DFT results

According to r2SCAN-D4//ωB97X-D3(BJ), the gas-phase dissociative electron attachment e⁻ + Zr(NH2)(NMe2) → Zr(NH2) + NMe2⁻ (remark: not checked against measurements; a ground state's spin is unsure) has a thermochemical threshold energy at 0 K of 3.38 eV.
According to B2GP-PLYP-D3(BJ)//ωB97X-D3(BJ), the gas-phase dissociative ionization e⁻ + PO(OMe)2 → P(OMe)2 + O⁺ + 2 e⁻ (remark: not checked against measurements) has a thermochemical threshold energy at 0 K of 18.99 eV.
At the ωB97M-V//ωB97X-D3(BJ) level, the electron-attachment-induced cleavage of vapor-phase AsO2I into neutral AsO2 and the atomic iodine anion (remark: not checked against measurements) shows a thermochemical threshold energy at 0 K of -1.52 eV.
At the r2SCAN-D4//ωB97X-D3(BJ) level, the gas-phase ion-pair formation e⁻ + AlCl3(PH3) → AlCl3⁻ + PH3⁺ + e⁻ (remark: not checked against measurements) shows a thermochemical threshold energy at 0 K of 9.02 eV.
According to PBE0-D3(BJ)//ωB97X-D3(BJ), the gas-phase ion-pair formation e⁻ + HfF4(NHMe2) → HfF3(NHMe2)⁺ + F⁻ + e⁻ (remark: not checked against measurements) has a thermochemical threshold energy at 0 K of 9.11 eV.
According to r2SCAN-D4//ωB97X-D3(BJ), the gas-phase dissociative ionization e⁻ + ZnEt(OSiMe3) → ZnEt⁺ + OSiMe3 + 2 e⁻ (remark: not checked against measurements) has a thermochemical threshold energy at 0 K of 11.46 eV.
According to ωB97M-V//ωB97X-D3(BJ), the gas-phase dissociative ionization e⁻ + MoCl3(NH2) → MoCl2(NH2)⁺ + Cl + 2 e⁻ (remark: not checked against measurements) has a thermochemical threshold energy at 0 K of 11.65 eV.
According to PBE0-D3(BJ)//ωB97X-D3(BJ), the gas-phase dissociative electron attachment e⁻ + iPr → CH3CH⁻ + CH3 (parent molecule: isopropyl radical) (remark: not checked against measurements) has a thermochemical threshold energy at 0 K of 3.95 eV.
According to B2GP-PLYP-D3(BJ)//ωB97X-D3(BJ), the gas-phase ion-pair formation e⁻ + RuOF4 → RuOF3⁺ + F⁻ + e⁻ (remark: not checked against measurements) has a thermochemical threshold energy at 0 K of 10.56 eV.
At the ωB97M-V//ωB97X-D3(BJ) level, the gas-phase dissociative electron attachment e⁻ + P(OEt) → P + OEt⁻ (remark: not checked against measurements) shows a thermochemical threshold energy at 0 K of 1.76 eV.
According to ωB97M-V//ωB97X-D3(BJ), Ir⁻ formation from gaseous Ir(OH) by electron attachment with loss of neutral OH (remark: not checked against measurements) has a thermochemical threshold energy at 0 K of 1.96 eV.
According to ωB97M-V//ωB97X-D3(BJ), the gas-phase dissociative ionization e⁻ + CuCl(C2H4) → CuCl⁺ + C2H4 + 2 e⁻ (remark: not checked against measurements) has a thermochemical threshold energy at 0 K of 11.61 eV.
At the B2GP-PLYP-D3(BJ)//ωB97X-D3(BJ) level, the gas-phase dissociative electron attachment e⁻ + Pd(allyl)2 → Pd(allyl)⁻ (rearranged) + allyl (remark: not checked against measurements) shows a thermochemical threshold energy at 0 K of 2.14 eV.
According to ωB97M-V//ωB97X-D3(BJ), the gas-phase dissociative electron attachment e⁻ + BMeF2 → BMeF⁻ + F (remark: not checked against measurements) has a thermochemical threshold energy at 0 K of 7.03 eV.
At the ωB97M-V//ωB97X-D3(BJ) level, the gas-phase dissociative ionization e⁻ + GaCl(NMe3) → Ga(NMe3) + Cl⁺ + 2 e⁻ (remark: not checked against measurements) shows a thermochemical threshold energy at 0 K of 17.86 eV.
According to CCSD(T)//ωB97X-D3(BJ), the gas-phase dissociative ionization e⁻ + P(NMe2) → P⁺ + NMe2 + 2 e⁻ (remark: not checked against measurements; spin-contaminated) has a thermochemical threshold energy at 0 K of 13.26 eV.
At the ωB97M-V//ωB97X-D3(BJ) level, the gas-phase ion-pair formation e⁻ + Sc(MeCp)3 → Sc(MeCp)2⁺ + MeCp⁻ + e⁻ (remark: not checked against measurements) shows a thermochemical threshold energy at 0 K of 6.38 eV.
According to r2SCAN-D4//ωB97X-D3(BJ), the reaction Mo(CO)5(PF3)(g) + e⁻ → Mo(CO)4(PF3)⁻(g) + CO(g) (remark: not checked against measurements) has a thermochemical threshold energy at 0 K of -0.49 eV.
According to r2SCAN-D4//ωB97X-D3(BJ), dissociative electron ionisation of an isolated RhCl(PF3) molecule into Rh(PF3)⁺, atomic chlorine and 2 outgoing electrons (remark: not checked against measurements; a ground state's spin is unsure) has a thermochemical threshold energy at 0 K of 11.16 eV.
At the PBE0-D3(BJ)//ωB97X-D3(BJ) level, the electron-attachment-induced cleavage of vapor-phase GeCl2(C2H4) into neutral GeCl(C2H4) and the atomic chlorine anion (remark: not checked against measurements) shows a thermochemical threshold energy at 0 K of 0.02 eV.
At the r2SCAN-D4//ωB97X-D3(BJ) level, dissociative electron attachment to gas-phase La(SiH3)Cl2 forming SiH3⁻ and LaCl2 (remark: not checked against measurements) shows a thermochemical threshold energy at 0 K of 0.92 eV.
According to PBE0-D3(BJ)//ωB97X-D3(BJ), the process WCl5(OH2)(g) + e⁻ → WCl4(OH2)(g) + Cl⁺(g) + 2e⁻ (remark: not checked against measurements) has a thermochemical threshold energy at 0 K of 15.68 eV.
At the ωB97M-V//ωB97X-D3(BJ) level, the gas-phase dissociative electron attachment e⁻ + MgHCl → MgH⁻ + Cl (remark: not checked against measurements) shows a thermochemical threshold energy at 0 K of 4.11 eV.
At the PBE0-D3(BJ)//ωB97X-D3(BJ) level, the gas-phase DI process e⁻ + Ru(CO)3(PH3) → 2e⁻ + Ru(CO)3⁺ + PH3 (remark: not checked against measurements) shows a thermochemical threshold energy at 0 K of 9.09 eV.